Computed values

## GaN (P63mc) with In on 6.25% of the Ga sites (2.7×10²¹ cm⁻³), periodic array of neutral dopants, at the undoped r2SCAN lattice, no spin-orbit coupling
DFT-r2SCAN results
remark: not checked against measurements
free carriers per dopant in the host bands: 0.00

## Tl-doped diamond (Fd-3m) with [Tl] = 2.8×10²¹ cm⁻³ (1.56 at.% on C sites), periodic charge-neutral doping, pristine r2SCAN lattice constants, SOC not included
TASK on r²SCAN geometries results
remark: not checked against measurements; one dopant per cell can't show mixed charge states
free carriers per dopant in the host bands: 0.00

## chlorine-doped 2H-WS2 (P63/mmc) at a doping level of 3.7×10²⁰ atoms/cm³ (1% S-site substitution), 3D bulk layered phase, charge-neutral ordered dopants, undoped r2SCAN+rVV10 cell, dopant site with only a mirror plane (m), no spin-orbit
TASK on r²SCAN+rVV10 geometries results
remark: not checked against measurements; another form is close in energy, and other methods may prefer it; one dopant per cell can't show mixed charge states
free carriers per dopant in the host bands: 0.00

## InP (F-43m) with Tl on 6.25% of the In sites (1.2×10²¹ cm⁻³), periodic array of neutral dopants, at the undoped r2SCAN+rVV10 lattice, no spin-orbit coupling
DFT-r2SCAN results
remark: not checked against measurements
free carriers per dopant in the host bands: 0.00

## hafnium-doped c-SrTiO3 (Pm-3m) (Hf on 6.25% of Ti sites, 1.0×10²¹ Hf atoms per cm³), periodic charge-neutral doping, pristine r2SCAN lattice constants, SOC not included
HSE06 on r²SCAN geometries results
remark: not checked against measurements; forms that distort the whole host were lower
free carriers per dopant in the host bands: 0.00
calculated eigenvalue gap between occupied and empty bands of the doped system on the k-mesh used: 3.376 eV

## InP (F-43m) with Cl on 3.12% of the P sites (6.1×10²⁰ cm⁻³), periodic array of neutral dopants, at the undoped r2SCAN+rVV10 lattice, site symmetry m, no spin-orbit coupling
LAK on r²SCAN geometries results
remark: not checked against measurements; the host is distorted throughout the cell; one dopant per cell can't show mixed charge states
free carriers per dopant in the host bands: 0.00

## GaN:Sb (P6₃mc) with [Sb] = 6.1×10²⁰ cm⁻³ (1.39% of N sites), periodic charge-neutral doping, pristine r2SCAN lattice constants, SOC not included
DFT-r2SCAN results
remark: not checked against measurements
free carriers per dopant in the host bands: 0.00

## ruthenium-doped 2H-MoSe2 (P63/mmc) at a doping level of 6.7×10²⁰ atoms/cm³ (4.17% Mo-site substitution), no SOC, bulk layered, periodic neutral dopants at the undoped r2SCAN+rVV10 lattice constants, mm2 site
LAK on r²SCAN+rVV10 geometries results
remark: not checked against measurements; another form is close in energy, and other methods may prefer it; one dopant per cell can't show mixed charge states
free carriers per dopant in the host bands: 0.00

## β-Ga2O3 (space group C2/m) doped with 3.2×10²¹ cm⁻³ Bi (8.33% substitution on the Ga sublattice), uncharged dopants in a regular array, each next to 6 oxygen atoms, r2SCAN lattice as before doping, SOC ignored
TASK on r²SCAN geometries results
remark: not checked against measurements; one dopant per cell can't show mixed charge states
free carriers per dopant in the host bands: 0.00

## GaN (hexagonal, P63mc) with 6.25% Sc occupancy on the Ga site (2.7×10²¹ cm⁻³), periodic charge-neutral doping, pristine r2SCAN lattice constants, SOC not included
HSE06 on r²SCAN geometries results
remark: not checked against measurements
free carriers per dopant in the host bands: 0.00
calculated undoped host band gap: 3.199 eV
calculated eigenvalue gap between occupied and empty bands of the doped system on the k-mesh used: 3.397 eV

## silicon (space group Fd-3m) substitutionally doped with manganese to 3.9×10²⁰ atoms/cm³ (0.781 atomic percent), periodic charge-neutral doping, pristine r2SCAN lattice constants, SOC not included
DFT-r2SCAN results
remark: not checked against measurements; one dopant per cell can't show mixed charge states
free carriers per dopant in the host bands: 0.00

## rhombohedral InGaZnO4 (R3m) with Pb substituting for 11.1% of the In (1.4×10²¹ dopants per cm³), host crystal with unmixed Ga and Zn layers at its undoped r2SCAN lattice constants, regularly spaced neutral dopants, without spin-orbit effects
HSE06 on r²SCAN geometries results
remark: not checked against measurements; one dopant per cell can't show mixed charge states
free carriers per dopant in the host bands: 0.00

## thallium-doped 4H-SiC (P6_3mc) containing 1.3×10²¹ cm⁻³ of substitutional Tl_Si (2.78% of that sublattice), charge-neutral periodic doping, hexagonal site bonded to 4 carbon atoms, cell fixed to the undoped r2SCAN lattice, dopant site symmetry 3m, no spin-orbit interaction
LAK on r²SCAN geometries results
remark: not checked against measurements; another form is close in energy, and other methods may prefer it; one dopant per cell can't show mixed charge states
free carriers per dopant in the host bands: 0.00

## silicon-doped c-SrTiO3 (Pm-3m) (Si on 6.25% of Ti sites, 1.0×10²¹ Si atoms per cm³), periodic charge-neutral doping, pristine r2SCAN lattice constants, SOC not included
HSE06 on r²SCAN geometries results
remark: not checked against measurements
free carriers per dopant in the host bands: 0.00
calculated undoped host band gap: 3.306 eV
calculated eigenvalue gap between occupied and empty bands of the doped system on the k-mesh used: 3.264 eV